Calculated properties

formula; functional; lowest exchange energy with the second layer [eV]
Pt3Sn/Ru(0001) at +2% strain, 200 °C; RPBE; 1.13